Calculations on Sb2WO6 (Aea2, #41) with PET-OMAD-S (machine-learned potential) yield a lowest zone-center optical phonon frequency (negative if imaginary) of 41.12 1/cm.
Calculations on Sc2InN3 (P-3m1, #164) with SevenNet-l3i5 (machine-learned potential) yield a lowest zone-center optical phonon frequency (negative if imaginary) of 115.0 1/cm.
With DFT-PBE, we obtain for ordered CsCl0.5Br0.5 (P4/mmm, #123) a lowest zone-center optical phonon frequency (negative if imaginary) of 29.40 1/cm, a mean high-frequency relative permittivity of 2.845, a directionally averaged long-wavelength refractive index of 1.687 and an optical birefringence (extraordinary minus ordinary) of -0.003.
Calculations on ordered ZrS1.5Se0.5 (P3m1, #156) with SevenNet-l3i5+D3(BJ) (machine-learned potential) yield a lowest zone-center optical phonon frequency (negative if imaginary) of 28.52 1/cm.
With DFT-PBE, we obtain for Y4As2Te3 (P-6m2, #187) a lowest zone-center optical phonon frequency (negative if imaginary) of -28.96 1/cm.
With PET-MAD-S 1.6 (machine-learned potential), we obtain for CuAu-I ordered In0.5Ga0.5As (-1.5% biaxial strain in the (001) plane) a lowest zone-center optical phonon frequency (negative if imaginary) of 65.05 1/cm.
Calculations on hexagonal Na3Sb (-0.75% biaxial strain in the (0001) plane) with PET-OMAD-S (machine-learned potential) yield a lowest zone-center optical phonon frequency (negative if imaginary) of 46.52 1/cm.
Calculations on SnPtS3Se (P3m1, #156) (-2.4% biaxial strain in the (0001) plane) with vdW-DF-C09 yield a lowest zone-center optical phonon frequency (negative if imaginary) of 31.63 1/cm.